Simulation summary

With r2SCAN+D3(BJ), we obtain for monoclinic HfSnTe3S (Pm, #6) (shear strain of +1.5% between the [010] and [100] directions) a mean distance to the closest neighbouring atom of 2.718 Å, a shortest center-to-vertex distance in the Sn coordination polyhedron of 2.812 Å and a maximum first-shell bond length around tin of 3.321 Å.
With DFT-r2SCAN, we obtain for kesterite-type Cu$_2$ZnGeTe$_4$ ((001) biaxial strain, ε$_∥$ = +1.6%, ε$_⊥$ = 0) a mean distance to the closest neighbouring atom of 2.607 Å, a shortest center-to-vertex distance in the Zn coordination polyhedron of 2.665 Å and a maximum first-shell bond length around zinc of 2.665 Å.
Calculations on a freestanding sheet of yttrium chloride (YCl$_3$) (strained +0.75% along both in-plane axes) with DFT-PBE yield a mean distance to the closest neighbouring atom of 2.660 Å, a thickness d from the bottommost to the topmost atom of 2.996 Å, a shortest center-to-vertex distance in the Cl coordination polyhedron of 2.660 Å and a maximum first-shell bond length around chlorine of 2.660 Å.
Calculations on trigonal MoVSSe3 (P3m1, #156) (+2% (0001) biaxial strain, out-of-plane dimension fixed) with PBE+D3(BJ) yield a mean distance to the closest neighbouring atom of 2.474 Å, a shortest center-to-vertex distance in the V coordination polyhedron of 2.363 Å and a maximum first-shell bond length around vanadium of 2.514 Å.
Calculations on Ge$_2$As$_2$Te$_5$ (P-3m1) ((0001) biaxial strain, ε$_∥$ = +2.4%, ε$_⊥$ = 0) with rVV10 yield a mean distance to the closest neighbouring atom of 3.001 Å, a shortest center-to-vertex distance in the As coordination polyhedron of 2.927 Å and a maximum first-shell bond length around arsenic of 3.137 Å.
With DFT-PBE, we obtain for Nb$_2$CN (P3m1) (-3% [1-100] uniaxial strain, lateral dimensions fixed) a mean distance to the closest neighbouring atom of 2.015 Å, a shortest center-to-vertex distance in the N coordination polyhedron of 2.013 Å and a maximum first-shell bond length around nitrogen of 2.103 Å.
With DFT-PBEsol, we obtain for manganese ferrite (MnFe$_2$O$_4$) (F-43m) (in the MnAl$_2$O$_4$ lattice) a mean distance to the closest neighbouring atom of 1.942 Å and an average Fe-site bond length (6 nearest neighbors) of 1.939 Å.
Calculations on the silver scandium fluoride AgScF$_4$ (R-3m) (in the NaScF$_4$ lattice) with DFT-r2SCAN yield a mean distance to the closest neighbouring atom of 2.110 Å and an average Ag-site bond length (8 nearest neighbors) of 2.437 Å.
Calculations on α-NiS (P63/mmc) (+2% biaxial strain in the (0001) plane, other dimensions held) with DFT-PBEsol yield a mean distance to the closest neighbouring atom of 2.373 Å, a shortest center-to-vertex distance in the S coordination polyhedron of 2.373 Å and a maximum first-shell bond length around sulfur of 2.373 Å.
With DFT-PBEsol, we obtain for Zn$_2$SSe (R3m) (+1.6% [0001] uniaxial strain, lateral dimensions fixed) a mean distance to the closest neighbouring atom of 2.365 Å, a shortest center-to-vertex distance in the S coordination polyhedron of 2.336 Å and a maximum first-shell bond length around sulfur of 2.365 Å.
Calculations on SnHgSeTe (Pmm2) (-3% [001] uniaxial strain, lateral dimensions fixed) with DFT-r2SCAN yield a mean distance to the closest neighbouring atom of 2.848 Å, a shortest center-to-vertex distance in the Sn coordination polyhedron of 2.886 Å and a maximum first-shell bond length around tin of 3.259 Å.
With DFT (LDA), we obtain for MnFePtNi intermetallic (Pmmm) ((001) biaxial strain, ε$_∥$ = +2.4%, ε$_⊥$ = 0) a mean distance to the closest neighbouring atom of 2.589 Å, a shortest center-to-vertex distance in the Pt coordination polyhedron of 2.589 Å and a maximum first-shell bond length around platinum of 2.599 Å.
Calculations on KLiTa2O6 (R3) (+2.4% biaxial strain in the (0001) plane, other dimensions held) with DFT-PBE yield a mean distance to the closest neighbouring atom of 2.028 Å, a shortest center-to-vertex distance in the K coordination polyhedron of 2.776 Å and a maximum first-shell bond length around potassium of 2.985 Å.
Calculations on HfZrSi2O8 (I-4m2) (+6.75% shear strain between [110] and [001]) with DFT-PBE yield a mean distance to the closest neighbouring atom of 1.723 Å, a shortest center-to-vertex distance in the O coordination polyhedron of 1.637 Å and a maximum first-shell bond length around oxygen of 1.658 Å.
With DFT-PBEsol, we obtain for Ge$_3$Si (C2/m) ((001) biaxial strain, ε$_∥$ = -3%, ε$_⊥$ = 0) a mean distance to the closest neighbouring atom of 2.370 Å, a shortest center-to-vertex distance in the Si coordination polyhedron of 2.332 Å and a maximum first-shell bond length around silicon of 2.386 Å.
With DFT-PBE, we obtain for NiFe intermetallic (P2/m) (applied [100]–[010] shear of +2.25%) a mean distance to the closest neighbouring atom of 2.490 Å, a shortest center-to-vertex distance in the Ni coordination polyhedron of 2.484 Å and a maximum first-shell bond length around nickel of 2.580 Å.
Calculations on Pt2Ge (Pnma) (on the lattice of Co2Ge) with DFT-PBEsol yield a mean distance to the closest neighbouring atom of 2.326 Å and an average Pt-site bond length (13 nearest neighbors) of 2.559 Å.
Calculations on Cd$_2$Zn$_3$S$_4$Se (R3m) (in the Mg$_2$Zn$_3$S$_4$Se lattice) with DFT-PBEsol yield a mean distance to the closest neighbouring atom of 2.338 Å and an average Cd-site bond length (4 nearest neighbors) of 2.475 Å.
Calculations on BiSb$_3$SeTe$_5$ (R3m) (+1.5% [001] uniaxial strain, lateral dimensions fixed) with PBE+D3(BJ) yield a mean distance to the closest neighbouring atom of 3.012 Å, a shortest center-to-vertex distance in the Bi coordination polyhedron of 3.045 Å and a maximum first-shell bond length around bismuth of 3.257 Å.
Calculations on scandium oxide (Sc$_2$O$_3$) (R-3m) (in the V$_2$O$_3$ lattice) with DFT-PBEsol yield a mean distance to the closest neighbouring atom of 1.881 Å and an average Sc-site bond length (3 nearest neighbors) of 1.881 Å.
With DFT-PBEsol, we obtain for Ag$_3$Pd$_3$Sn$_2$ intermetallic (Pm) (in the Ag$_3$Cu$_3$Sn$_2$ lattice) a mean distance to the closest neighbouring atom of 2.722 Å and a mean first-shell distance at the Pd site of 2.820 Å.
Calculations on a freestanding sheet of germanium selenide (GeSe) (strained +0.8% along both in-plane axes) with DFT-PBEsol yield a mean distance to the closest neighbouring atom of 2.501 Å, a thickness d from the bottommost to the topmost atom of 2.626 Å, a shortest center-to-vertex distance in the Ge coordination polyhedron of 2.501 Å and a maximum first-shell bond length around germanium of 2.671 Å.
With DFT-PBE, we obtain for Heusler Co$_2$VSi (in the Co$_2$FeSi lattice) a mean distance to the closest neighbouring atom of 2.434 Å and an average V-site bond length (8 nearest neighbors) of 2.434 Å.
Calculations on TaNb3N4 (Pmm2) (+4.5% biaxial strain in the (001) plane, other dimensions held) with DFT-PBEsol yield a mean distance to the closest neighbouring atom of 2.254 Å, a shortest center-to-vertex distance in the Ta coordination polyhedron of 2.243 Å and a maximum first-shell bond length around tantalum of 2.294 Å.
With DFT-PBE, we obtain for HfZrO4 (P21/m) (+4.5% shear strain between [100] and [010]) a mean distance to the closest neighbouring atom of 2.061 Å, a shortest center-to-vertex distance in the O coordination polyhedron of 2.047 Å and a maximum first-shell bond length around oxygen of 2.086 Å.
With DFT-PBEsol, we obtain for a freestanding sheet of CoTiO$_2$Br$_2$ a mean distance to the closest neighbouring atom of 2.124 Å, a thickness d from the bottommost to the topmost atom of 5.383 Å, a lattice parameter along the a axis of 3.394 Å, a length of lattice vector b of 3.756 Å and an average Co-site bond length (6 nearest neighbors) of 2.234 Å.
With DFT-PBEsol, we obtain for the hafnium titanium vanadium oxide HfTi$_2$VO$_8$ (P-4m2) ((001) biaxial strain, ε$_∥$ = +3.6%, ε$_⊥$ = 0) a mean distance to the closest neighbouring atom of 1.969 Å, a shortest center-to-vertex distance in the V coordination polyhedron of 1.907 Å and a maximum first-shell bond length around vanadium of 2.002 Å.
With DFT-PBEsol, we obtain for the lithium hafnium oxide Li$_8$HfO$_6$ (R-3) ((0001) biaxial strain, ε$_∥$ = +3%, ε$_⊥$ = 0) a mean distance to the closest neighbouring atom of 1.974 Å, a shortest center-to-vertex distance in the Li coordination polyhedron of 1.934 Å and a maximum first-shell bond length around lithium of 2.674 Å.
With DFT-PBE, we obtain for the potassium scandium oxide KScO$_2$ (R-3m) ((0001) biaxial strain, ε$_∥$ = +1.6%, ε$_⊥$ = 0) a mean distance to the closest neighbouring atom of 2.334 Å, a shortest center-to-vertex distance in the K coordination polyhedron of 2.761 Å and a maximum first-shell bond length around potassium of 2.761 Å.
Calculations on the lutetium yttrium tantalum oxide LuYTa$_2$O$_8$ (P2) (in the LuScTa$_2$O$_8$ lattice) with DFT-PBE yield a mean distance to the closest neighbouring atom of 1.966 Å and an average Y-site bond length (6 nearest neighbors) of 2.256 Å.
Calculations on the calcium rhodium oxide CaRh$_2$O$_4$ (Fd-3m) (applied [001]–[110] shear of +4.5%) with DFT-PBE yield a mean distance to the closest neighbouring atom of 2.094 Å, a shortest center-to-vertex distance in the O coordination polyhedron of 2.069 Å and a maximum first-shell bond length around oxygen of 2.257 Å.
With DFT-PBEsol, we obtain for Cd$_2$ZnS$_2$Se (Imm2) (-3.6% [010] uniaxial strain, lateral dimensions fixed) a mean distance to the closest neighbouring atom of 2.381 Å, a shortest center-to-vertex distance in the Zn coordination polyhedron of 2.287 Å and a maximum first-shell bond length around zinc of 2.431 Å.